Computed values

Crystal; Case; Theory; Remark; Core-level Co 2p3/2 binding-energy shift (relative to the substrate's own line) [eV]; Initial-state part of the Co 2p3/2 shift (relative to the substrate's own line) [eV]; Final-state (screening) part of the Co 2p3/2 shift (relative to the substrate's own line) [eV]
clean Co(0001); "surface Co atom (bonded to 2 H and 9 Co; 0.1 Å above the adsorbate-free surface's top heavy atom) beside reacted H2Se (split into Se (on Co) and 2 × H (on Co)), surface coverage 1.19 nm⁻²"; r2SCAN ΔSCF on r2SCAN+rVV10 geometries; "its lab check passed, but had no case like this; other products may be lower; about the mean of a spin-split line"; -0.03; -0.04; 0.01